## clean Si(001)-2×1 with its top two layers of Ge, reaction SiH3CH3(g) → SiH2CH3* + H* (dissociative adsorption) at the two atoms of one dimer (bare Ge and bare Ge), 2.36 nm² supercell
rev-vdW-DF2//r²SCAN+rVV10 results
remark: r2SCAN+rVV10 missed its lab check on barriers; a lower path may exist
ΔE‡ (from the adsorbed state): 0.76 eV
ETS − E(separated reactants): 0.37 eV
barrier for the reverse reaction: 1.59 eV
max(Ej − Ei) over all states i and later states j of the reaction path: 0.76 eV